Simulation summary

BiScKr2F6 in Fm-3m, gap: HSE06, wavelength: 193, thickness: 500 by r2SCAN with independent particles and HSE06's gap, at 193 nm => refractive index at 193 nm, if that lies below the direct gap 2.02, birefringence at 193 nm, if that lies below the direct gap 0.000